First-principles data

1. hexagonal LiCr₃N₄ (P6₃/mmc): DFT-r2SCAN density ρ 5.70 g/cm^3, decomposition energy (negative if stable) 221 meV per atom, energy of cohesion 4.47 eV/atom, total DOS at the Fermi energy 0.28 per eV per atom